Simulation summary

## Sr4Te2SeS [P2/m]
r2SCAN+rVV10 and r2SCAN results
wavenumber ν̃ of the most intense IR line: 162 cm^-1
band strength A of the most intense IR absorption: 298 km/mol
total infrared absorption intensity: 1786 km/mol
wavenumber of the highest-lying longitudinal polar phonon: 223 cm^-1

## AgMgCrF6 [P-31c]
r2SCAN+U and HSE06 results
wavenumber ν̃ of the most intense IR line: 440 cm^-1
band strength A of the most intense IR absorption: 918 km/mol
total infrared absorption intensity: 2295 km/mol
wavenumber of the highest-lying longitudinal polar phonon: 616 cm^-1

## B2 Gd1 Li3 O6 [P2_1/c]
r2SCAN and HSE06 results
wavenumber ν̃ of the most intense IR line: 1306 cm^-1
band strength A of the most intense IR absorption: 2009 km/mol
total infrared absorption intensity: 8067 km/mol
wavenumber of the highest-lying longitudinal polar phonon: 1424 cm^-1

## Li1 O1 Rb1 [Pnma]
r2SCAN results
wavenumber ν̃ of the most intense IR line: 582 cm^-1
band strength A of the most intense IR absorption: 330 km/mol
total infrared absorption intensity: 1062 km/mol
wavenumber of the highest-lying longitudinal polar phonon: 681 cm^-1

## Ga2Al2GeO8 [C2/m]
r2SCAN results
wavenumber ν̃ of the most intense IR line: 425 cm^-1
band strength A of the most intense IR absorption: 1967 km/mol
total infrared absorption intensity: 9362 km/mol
wavenumber of the highest-lying longitudinal polar phonon: 851 cm^-1

## AgC5O3NH4S [C2]
r2SCAN+rVV10 and r2SCAN results
wavenumber ν̃ of the most intense IR line: 1179 cm^-1
band strength A of the most intense IR absorption: 660 km/mol
total infrared absorption intensity: 2913 km/mol
wavenumber of the highest-lying longitudinal polar phonon: 3214 cm^-1

## O6 Pb2 Sb1 Y1 [C2/c]
r2SCAN results
wavenumber ν̃ of the most intense IR line: 211 cm^-1
band strength A of the most intense IR absorption: 831 km/mol
total infrared absorption intensity: 9433 km/mol
wavenumber of the highest-lying longitudinal polar phonon: 718 cm^-1

## Mg1 N2 Sn1 [Pna2_1]
r2SCAN results
wavenumber ν̃ of the most intense IR line: 554 cm^-1
band strength A of the most intense IR absorption: 701 km/mol
total infrared absorption intensity: 3547 km/mol
wavenumber of the highest-lying longitudinal polar phonon: 720 cm^-1

## Al2 Ca4 Mg1 O14 Si3 [P1]
r2SCAN results
wavenumber ν̃ of the most intense IR line: 831 cm^-1
band strength A of the most intense IR absorption: 905 km/mol
total infrared absorption intensity: 14664 km/mol
wavenumber of the highest-lying longitudinal polar phonon: 1083 cm^-1

## Lu2TiO5 [Pnma]
r2SCAN results
wavenumber ν̃ of the most intense IR line: 320 cm^-1
band strength A of the most intense IR absorption: 1871 km/mol
total infrared absorption intensity: 10118 km/mol
wavenumber of the highest-lying longitudinal polar phonon: 806 cm^-1

## Mg1 Se2 Zn1 [Pmn2_1]
r2SCAN+rVV10 and r2SCAN results
wavenumber ν̃ of the most intense IR line: 279 cm^-1
band strength A of the most intense IR absorption: 191 km/mol
total infrared absorption intensity: 915 km/mol
wavenumber of the highest-lying longitudinal polar phonon: 338 cm^-1

## SrYF5 [C2/c]
r2SCAN results
wavenumber ν̃ of the most intense IR line: 211 cm^-1
band strength A of the most intense IR absorption: 306 km/mol
total infrared absorption intensity: 1866 km/mol
wavenumber of the highest-lying longitudinal polar phonon: 512 cm^-1

## As1 O5 Sb1 [C2/c]
r2SCAN results
wavenumber ν̃ of the most intense IR line: 801 cm^-1
band strength A of the most intense IR absorption: 1048 km/mol
total infrared absorption intensity: 4858 km/mol
wavenumber of the highest-lying longitudinal polar phonon: 962 cm^-1

## InAlCrF6 [C2]
r2SCAN+U and HSE06 results
wavenumber ν̃ of the most intense IR line: 581 cm^-1
band strength A of the most intense IR absorption: 510 km/mol
total infrared absorption intensity: 2735 km/mol
wavenumber of the highest-lying longitudinal polar phonon: 658 cm^-1

## B4 H16 Li1 Y1 [P-42m]
r2SCAN+rVV10 and r2SCAN results
wavenumber ν̃ of the most intense IR line: 2354 cm^-1
band strength A of the most intense IR absorption: 682 km/mol
total infrared absorption intensity: 5349 km/mol
wavenumber of the highest-lying longitudinal polar phonon: 2579 cm^-1

## Ba1 Ca2 H14 Ti2 [I4/mmm]
r2SCAN results
wavenumber ν̃ of the most intense IR line: 1150 cm^-1
band strength A of the most intense IR absorption: 8914 km/mol
total infrared absorption intensity: 25451 km/mol
wavenumber of the highest-lying longitudinal polar phonon: 1483 cm^-1

## Ca2 F6 Pd1 [Cmce]
r2SCAN results
wavenumber ν̃ of the most intense IR line: 332 cm^-1
band strength A of the most intense IR absorption: 571 km/mol
total infrared absorption intensity: 2318 km/mol
wavenumber of the highest-lying longitudinal polar phonon: 576 cm^-1

## Ca2 Lu1 O6 Ru1 [P2_1/c]
r2SCAN and HSE06 results
wavenumber ν̃ of the most intense IR line: 520 cm^-1
band strength A of the most intense IR absorption: 1932 km/mol
total infrared absorption intensity: 12414 km/mol
wavenumber of the highest-lying longitudinal polar phonon: 745 cm^-1

## BaCu2HfS4 [I222]
r2SCAN results
wavenumber ν̃ of the most intense IR line: 339 cm^-1
band strength A of the most intense IR absorption: 499 km/mol
total infrared absorption intensity: 1814 km/mol
wavenumber of the highest-lying longitudinal polar phonon: 374 cm^-1

## Ba1 Cl2 O6 [Fdd2]
r2SCAN results
wavenumber ν̃ of the most intense IR line: 905 cm^-1
band strength A of the most intense IR absorption: 1235 km/mol
total infrared absorption intensity: 3834 km/mol
wavenumber of the highest-lying longitudinal polar phonon: 1079 cm^-1

## S1 Sn1 [Cmc2_1]
r2SCAN+rVV10 and r2SCAN results
wavenumber ν̃ of the most intense IR line: 164 cm^-1
band strength A of the most intense IR absorption: 535 km/mol
total infrared absorption intensity: 1448 km/mol
wavenumber of the highest-lying longitudinal polar phonon: 296 cm^-1

## Mo1 O6 Sr3 [C2/m]
r2SCAN results
wavenumber ν̃ of the most intense IR line: 522 cm^-1
band strength A of the most intense IR absorption: 1871 km/mol
total infrared absorption intensity: 11451 km/mol
wavenumber of the highest-lying longitudinal polar phonon: 725 cm^-1

## Cl1 Cs1 Fe3 K2 O14 P4 [P-1]
r2SCAN+U and HSE06 results
wavenumber ν̃ of the most intense IR line: 1077 cm^-1
band strength A of the most intense IR absorption: 2152 km/mol
total infrared absorption intensity: 14308 km/mol
wavenumber of the highest-lying longitudinal polar phonon: 1249 cm^-1

## Nb1 O4 Ti1 [C2/m]
r2SCAN+U and HSE06 results
wavenumber ν̃ of the most intense IR line: 473 cm^-1
band strength A of the most intense IR absorption: 2289 km/mol
total infrared absorption intensity: 8649 km/mol
wavenumber of the highest-lying longitudinal polar phonon: 897 cm^-1